Computed values

tetragonal Ga2BAs3 in I-4m2, tetragonal (under biaxial strain of +3% in the (001) plane) was studied in PBEsol+D3(BJ), where its ΔE vs. the undeformed cell equals 15.09 meV atom⁻¹ and its direction-averaged in-plane stress σip (positive for tension) equals 4.055 GPa. trigonal GaAl2PSb2 in P3m1, trigonal (under biaxial strain of +1.2% in the (0001) plane) was studied in DFT-PBEsol, where its ΔE vs. the undeformed cell equals 2.666 meV atom⁻¹ and its direction-averaged in-plane stress σip (positive for tension) equals 1.370 GPa. Within DFT-PBEsol, tetragonal Mg4SSe2Te in P-4m2, tetragonal (+1.6% strain along [110], no Poisson relaxation) is found to have a ΔE vs. the undeformed cell of 1.293 meV atom⁻¹ and an axial stress under uniaxial loading (tensile positive) of 0.964 GPa. Within vdW-DF-cx, trigonal Hf2CN4 in P-3m1, trigonal (-2% [0001] uniaxial strain) is found to have a ΔE vs. the undeformed cell of 4.296 meV atom⁻¹ and an axial stress under uniaxial loading (tensile positive) of -5.542 GPa. Within DFT-PBEsol, rhombohedral zinc silicon nitride (ZnSiN2) in R-3m, rhombohedral (+0.5% [0001] uniaxial strain) is found to have a ΔE vs. the undeformed cell of 0.227 meV atom⁻¹ and an axial stress under uniaxial loading (tensile positive) of 2.340 GPa. monoclinic zirconium(IV) molybdate in C2/c, monoclinic (+2% strain along [100], no Poisson relaxation) was studied in DFT (r2SCAN), where its ΔE vs. the undeformed cell equals 3.051 meV atom⁻¹ and its axial stress under uniaxial loading (tensile positive) equals 3.676 GPa. GaAlP2 in P-4m2 (+3% uniaxial strain along [100], other dimensions held) was studied in GFN1-xTB (tight binding), where its ΔE vs. the undeformed cell equals 7.433 meV atom⁻¹ and its axial stress under uniaxial loading (tensile positive) equals 3.524 GPa. trigonal MgAs2O6 in P-31m, trigonal (-1.6% [11-20] uniaxial strain) was studied in TPSS, where its ΔE vs. the undeformed cell equals 2.518 meV atom⁻¹ and its axial stress under uniaxial loading (tensile positive) equals -4.626 GPa.